First-principles data

## Y3Co6Sn5 (space group Immm, no. 71)
PBE results
largest atomic moment: 1.44 μB
magnetisation: 0.00 T
size of the spin polarisation at Fermi level: 0.0 %
lead of parallel spins over the best other order: -14 meV per magnetic atom